## amorphous indium zinc oxide with an atomic In:Zn ratio of 2:1, O atom (bonded to 2 In and 2 Zn; 2.92 Å from the defect) at interstitial H (charge -1; as H on metal; nearest metals Zn at 1.8 Å, In at 1.9 Å, Zn at 2.3 Å, Zn at 2.9 Å and In at 3.5 Å)
r2SCAN results
remark: not checked against measurements; a learned potential made the glass; usually not the lowest form at this charge; without the cell's charged background, about 0.2 eV higher per unit of positive charge; with the core hole its sign may differ
initial-state O 1s binding-energy shift (relative to its element's mean in the defect-free film): 0.17 eV
initial-state O 1s binding-energy shift (relative to the same atom without the defect): 0.03 eV

## ZrN (Fm-3m), cleavage on the (111) plane, cut between atomic planes 1.32 Å apart, with N outermost on one side and Zr on the other
r2SCAN results
remark: r2SCAN probably overstates the clean faces' magnetism
rigid separation energy (at a rigid opening of 1.05 Å): 4.474 J/m²
rigid separation energy (at a rigid opening of 1.4 Å): 6.068 J/m²
rigid separation energy (at a rigid opening of 1.9 Å): 7.632 J/m²
rigid separation energy (at a rigid opening of 2.6 Å): 8.554 J/m²
rigid separation energy (at a rigid opening of 3.6 Å): 9.018 J/m²
rigid separation energy (rigidly separated, far apart): 9.428 J/m²

## wurtzite aluminium nitride (P6_3mc), gold substitutional on aluminum, charge +1, spin 3/2, about C3v symmetry, nucleus: N with 4 Al at 1.89 to 1.93 Å, 3.07 Å from the atom with the most spin
r2SCAN on HSE06 geometries results
quadrupole coupling eQVzz/h of ¹⁴N: 0.18 MHz
net spin on the atom (in its Voronoi cell): 0.036 electrons

## amorphous In-Ga-Zn-O (In:Ga:Zn = 3:2:1), O atom (neighbours Zn at 1.98 Å (which has 4 O), In at 2.11 Å (5 O), In at 2.24 Å (5 O), In at 2.26 Å (5 O); 2.55 Å from the defect) at an O vacancy holding one H (charge -1; as H on metal; the missing O was bonded to 1 In, 1 Ga and 2 Zn; nearest metals Ga at 1.8 Å, Zn at 2.1 Å, In at 2.4 Å, Zn at 2.7 Å and Ga at 3.2 Å)
HSE06 ΔSCF on r2SCAN geometries results
remark: not checked against measurements; a learned potential made the glass; it may ionize in a larger cell; metals trap two of the electrons, and in HSE06 such forms are almost never as stable as charge +1; without the cell's charged background, about 0.2 eV higher per unit of positive charge
core-level O 1s binding-energy shift (relative to its element's mean in the defect-free film): 0.06 eV

## RhCl(PF3)2* → Rh(PF3)2* + Cl* on Rh(211) precovered with 7.3 CO/nm², 1.78 nm² cell
optB88-vdW//rev-vdW-DF2 results
remark: the same calculation in rev-vdW-DF2 missed its lab check on clean surfaces' barriers
energy of the transition state relative to the gas-phase reactant: -3.15 eV

## acetylacetonate release Zn(C2H5)(acac)* → Zn(C2H5)* + acac* on cobalt (0001), acac: acetylacetonate
RPBE//rev-vdW-DF2 results
remark: this method puts whole depositions too far uphill; a bond is so stretched that an adsorbate may be little more than its pieces
reaction energy (each species adsorbed separately): -0.65 eV

## amorphous In-Ga-Zn-O (In:Ga:Zn = 10:1:1), O atom (bonded to 4 In at 2.06 to 2.58 Å), defect-free, quenched sample 5
HSE06 on r2SCAN geometries results
remark: such values missed their lab check; a learned potential made the glass
quadrupole coupling C_Q of ¹⁷O: -1.37 MHz

## elementary step Al(CH2CHCH2)(C2H5)* + * → Al(C2H5)* + CH2CHCH2* on Al-terminated NiAl(100)
optB88-vdW//rev-vdW-DF2 results
remark: the same calculation in rev-vdW-DF2 missed its lab check
activation barrier from the adsorbed reactant: 0.10 eV

## amorphous In-Ga-Zn-O (In:Ga:Zn = 1:4:1), O atom (bonded to 3 Ga; 2.37 Å from the defect) at an O vacancy holding two H (charge 0; as two H on metals; the missing O was bonded to 2 Ga and 1 Zn; nearest metals Ga at 1.8 Å, Ga at 2.4 Å, Zn at 2.6 Å, Ga at 3.0 Å and Ga at 3.6 Å)
r2SCAN results
remark: not checked against measurements; a learned potential made the glass; includes a lasting rearrangement of the glass; with the core hole its sign may differ
initial-state O 1s binding-energy shift (relative to its element's mean in the defect-free film): 0.62 eV
initial-state O 1s binding-energy shift (relative to the same atom without the defect): 0.14 eV

## amorphous indium gallium oxide with an atomic In:Ga ratio of 1:5, O atom (bonded to 1 In and 2 Ga; 2.75 Å from the defect) at interstitial H (charge +1; as a hydroxyl; nearest metals Ga at 2.2 Å, Ga at 2.5 Å, In at 2.6 Å, Ga at 2.8 Å and Ga at 3.0 Å)
r2SCAN results
remark: not checked against measurements; a learned potential made the glass; without the cell's charged background, about 0.2 eV higher per unit of positive charge; with the core hole its sign may differ
initial-state O 1s binding-energy shift (relative to its element's mean in the defect-free film): 0.00 eV
initial-state O 1s binding-energy shift (relative to the same atom without the defect): 0.08 eV

## BAs (F-43m) with O on 3.12% of the As sites (1.1×10²¹ cm⁻³), periodic array of neutral dopants, at the undoped r2SCAN lattice, site symmetry mm2, no spin-orbit coupling
r2SCAN results
remark: not checked against measurements; another form is close in energy, and other methods may prefer it
calculated mean energy of the second-lowest majority-spin impurity band in the gap (above the valence band edge): 0.74 eV
calculated bottom of the second-lowest majority-spin impurity band in the gap (above the valence band edge): 0.56 eV
calculated top of the second-lowest majority-spin impurity band in the gap (above the valence band edge): 0.94 eV
filling of the second-lowest majority-spin impurity band in the gap: 0.0 %
share on O of the second-lowest majority-spin impurity band in the gap: 4 %
share on O's neighbors of the second-lowest majority-spin impurity band in the gap: 51 %

## zinc-blende SiGe (F-43m), Zn on Si's site, an ordered alloy, charge 0, spin 1, about C3v symmetry, nucleus: Si with 4 Ge at 2.39 to 2.41 Å, 4.68 Å from the atom with the most spin, mean of 3 alike
DD-PBE0 on HSE06 geometries results
remark: probably depends on the cell's size; the isotropic part lacks core polarization
isotropic ²⁹Si hyperfine coupling a: -1.11 MHz
axial ²⁹Si hyperfine coupling b (A∥ = a + 2b): -1.04 MHz

## hydroxylated α-Al2O3(1-102), with 4.1 terminal OH and 4.1 bridging OH per nm², band of the bend of OH bonded to three Al (the highest in wavenumber of 4 such; 2 modes per cell) at the reacting site after the step O-H* + SiMe3(NMe2) → O-SiMe3* + HNMe2, 1.2 nm² cell
r2SCAN+rVV10 results
remark: not checked against measurements; the product may have lower forms
infrared intensity (per cell, field normal to the surface): 5.3 km/mol

## rutile titanium(IV) oxide, cobalt substitutional on titanium, charge +2, spin 3/2, about Cs symmetry, nucleus: Co with 6 O at 1.81 to 1.91 Å, part of the defect, 1.83 Å from the atom with the most spin
PBEsol on HSE06 geometries results
remark: a lower, rearranged state exists
net spin on the atom (in its Voronoi cell): 0.955 electrons

## wurtzite gallium mononitride (P6_3mc), cadmium substitutional on gallium, charge -1, atom: Ga with 4 N at 1.89 to 1.96 Å, 3.2 Å from the defect
r2SCAN results
Bader charge of Ga (ground state): 1.61 e
change in the Bader charge of Ga (from the perfect crystal): 0.00 e

## substitutional Sb at the Si dangling-bond position (2 Si + 1 O back bonds) near Al2O3/Si(001), 0.6 Å into the Si from interface 2, the lower (001) face of Si against Al2O3
HSE06 results
remark: one site in one model; this method missed its lab check
transition level above valence band of Si (0/-1): 0.24 eV
transition level above valence band of Si (-1/-2): 1.07 eV

## subsurface nitrogen occupying an interstitial position in Ru(10-10), the most weakly bound atom of an adsorbed layer of 4.3 N atoms/nm² (3 per cell), with the others left on the surface, most stable site 2.15 to 4.3 Å deep
BEEF-vdW on rescaled rev-vdW-DF2 geometries results
remark: the same calculation in rev-vdW-DF2 missed its lab check on pure metals
energy relative to N on the surface: 2.41 eV

## trigonal niobium subnitride (P-31m), migration of the silicon interstitial
r2SCAN results
Bader charge of Si (in the lowest state): -1.20 e

## the reaction AlH3(N(CH3)3)* → AlH3* + N(CH3)3* on Al-terminated RuAl(100) precovered with 2.5 (EtCp) per nm², 1.61 nm² cell
rev-vdW-DF2 results
remark: this method missed its lab check on clean surfaces' barriers; the barrier may be too high, as the path starts above the reactants' lowest state; the layer rearranges into a higher form than its reference, and a lower one may exist; the search may have missed a lower arrangement of the layer; only an estimate, as no saddle converged; the clean surface's cell may differ in width
energy of the transition state less that on the clean surface, both relative to the gas: 0.49 eV

## orthorhombic Ru2Si (Pnma), freestanding NW (wire axis ∥ [001], D = 0.58 nm), 15 atoms per repeat, as Ru10Si5
r2SCAN results
remark: this method missed its lab check on elements' work functions; partly reconstructed from the ideal cut; magnetic here, unlike the bulk, perhaps spuriously; counted from a Fermi level inside its gap
work function: 4.56 eV

## gas-phase dissociative ionization e⁻ + Ta(NMe2)2 → Ta(NMe2) + NMe2⁺ (rearranged) + 2 e⁻
B2GP-PLYP-D3(BJ)//ωB97X-D3(BJ) results
remark: not checked against measurements; spin-contaminated
thermochemical threshold energy at 0 K: 9.81 eV

## zinc-blende aluminium arsenide (F-43m), carbon substitutional on arsenic neighboring a silicon substitutional on aluminum, charge 0, C3v symmetry, local vibrational mode: the 2nd highest of 5 found about its light atoms, 2-fold degenerate
r2SCAN results
remark: further local modes may be missing
share of the mode's kinetic energy (on the defect's C): 0.84
share of the mode's kinetic energy (on an Al 2.09 Å from the defect's C, the highest in share of 3 such): 0.04
share of the mode's kinetic energy (on an Al 2.09 Å from the defect's C, the 2nd highest in share of 3 such): 0.04
share of the mode's kinetic energy (on an Al 2.09 Å from the defect's C, the 3rd highest in share of 3 such): 0.04
share of the mode's kinetic energy (on the defect's Si): 0.03

## Ge(110):H (1 H per top Ge), etch step (*Ge)(*GeH)2Ge(NH2) + HCl(g) → (*Ge)(*GeH)GeCl(NH2) + *GeH2 (HCl breaking the Ge-Ge chain bond), 1.36 nm² cell
r2SCAN+rVV10 results
remark: this method missed its lab check on barriers; a higher saddle may lie on the way; a proton is already shared or passed in the adsorbed state
activation barrier (from the adsorbed state): 2.01 eV

## amorphous In-Ga-Zn-O (In:Ga:Zn = 2:1:1), O atom (of a hydroxyl; neighbours Zn at 2.00 Å (which has 5 O), In at 2.18 Å (6 O), In at 2.25 Å (6 O); H at 1.007 Å; 1.01 Å from the defect) at interstitial H (charge +1; as a hydroxyl; nearest metals Ga at 2.4 Å, In at 2.5 Å, Zn at 2.6 Å, In at 2.6 Å and Zn at 3.0 Å)
r2SCAN with a full core hole results
remark: such values missed their lab check; a learned potential made the glass
shift of the onset of the O K-edge absorption (relative to the same atom without the defect): 1.67 eV
shift of the centroid of the O K-edge absorption (relative to the same atom without the defect): 1.18 eV

## monoclinic hafnium(IV) oxide (P2_1/c), niobium substitutional on hafnium neighboring fluorine at an interstitial site, charge +1, spin 1/2, about C1 symmetry, nucleus: Nb with 7 O at 1.90 to 2.28 Å, part of the defect, 3.88 Å from the atom with the most spin
DD-PBE0 on HSE06 geometries results
remark: transition-metal guests' couplings missed their lab check
isotropic ⁹³Nb hyperfine coupling a: 0.64 MHz
axial ⁹³Nb hyperfine coupling b (A∥ = a + 2b): 0.32 MHz

## pristine Al(111), surface Al atom (bonded to 9 Al, and to C of the adsorbate; 0.1 Å above the adsorbate-free surface's top heavy atom) beside the adsorbed product of the step W(CO)6 → W(CO)5* + CO*, coverage 0.91 per nm²
r2SCAN+rVV10 results
remark: the product may have lower forms
shortest bond length Al-Al: 2.81 Å
longest bond length Al-Al: 2.90 Å
bond length Al-C (to the adsorbate): 2.02 Å

## HCOOH* → COOH* + H* on Ir(111) precovered with 2.9 PF3/nm², 1.03 nm² cell
harmonic transition-state theory on RPBE//rev-vdW-DF2 results
log10 of the forward rate constant in s⁻¹ (200 °C): 5.2
log10 of the forward rate constant in s⁻¹ (300 °C): 6.4
log10 of the forward rate constant in s⁻¹ (400 °C): 7.3
log10 of the backward rate constant in s⁻¹ (300 °C, per site at unit coverages): 0.7

## orthorhombic titanium monosilicide (Pnma), molybdenum substitutional on titanium
optB86b-vdW on r2SCAN geometries results
remark: not checked against measurements
solution energy (against bulk Mo and bulk Ti): 1.06 eV

## amorphous In-Ga oxide (In:Ga = 1:2), Ga atom (bonded to 4 O; 2.43 Å from the defect) at an O vacancy holding two H (charge +2; as one H on metal and a hydroxyl; the missing O was bonded to 3 Ga; nearest metals Ga at 2.0 Å, Ga at 2.1 Å, Ga at 2.3 Å, Ga at 2.8 Å and Ga at 3.1 Å)
r2SCAN results
remark: such values missed their lab check; a learned potential made the glass
quadrupole coupling C_Q of ⁷¹Ga: -22.4 MHz
field-gradient asymmetry η: 0.57

## bixbyite diindium trioxide (Ia-3), molybdenum substitutional on indium, charge +1, spin 1, on the In site with 6 O at a mean 2.19 Å, about C2 symmetry, nucleus: In with 6 O at 2.12 to 2.30 Å, 3.39 Å from the atom with the most spin, mean of 2 alike
PBEsol on HSE06 geometries results
remark: the isotropic part lacks core polarization
isotropic ¹¹⁵In hyperfine coupling a: 85.7 MHz
axial ¹¹⁵In hyperfine coupling b (A∥ = a + 2b): 1.08 MHz

## Ta (Im-3m), Pd on Ta's site at the top of the slip by 1/2[1-11] on (110)
r2SCAN results
remark: not checked against measurements
segregation energy (on the site nearest the fault plane, negative if bound): 0.094 eV
segregation energy (on the lowest site near the fault, negative if bound): 0.033 eV
change in the fault energy per 1% of sites (estimated for a dilute random solution): 10.4 mJ/m²

## reaction Hf(N(CH3)2)4(NH2)* → Hf(N(CH3)2)4(NH)* + H* on Hf/N-terminated HfN(100)
harmonic transition-state theory on optB88-vdW//rev-vdW-DF2 results
remark: the same calculation in rev-vdW-DF2 missed its lab check on barriers
log10 of the forward rate constant in s⁻¹ (200 °C): 2.3
log10 of the forward rate constant in s⁻¹ (300 °C): 4.1
log10 of the forward rate constant in s⁻¹ (400 °C): 5.5
log10 of the backward rate constant in s⁻¹ (300 °C, per site at unit coverages): -4.0